Within r²SCAN+U, rhombohedral Mn2Fe3SbP6O24 (R3) is found to have an E above hull of 9 meV atom⁻¹, a theoretical density of 3.58 g/cm³ and a formation energy per atom including spin-orbit coupling of -2.239 eV/atom.

Within DFT-r2SCAN, monoclinic SnDyF7 (P21) (remark: 4f levels left out) is found to have an E above hull of 8 meV atom⁻¹, a theoretical density of 5.16 g/cm³ and a formation energy per atom including spin-orbit coupling of -3.524 eV/atom.